Simulation summary

compound, symmetry, method, bulk-to-shear modulus ratio, longitudinal speed of sound [km s⁻¹], S-wave velocity VS [km s⁻¹], mean sound speed [km s⁻¹], Debye characteristic temperature [K], minimum lattice thermal conductivity [W/m-K]
CrErO3, Pnma, r2SCAN+U, 1.97, 6.59, 3.63, 4.04, 546, 1.6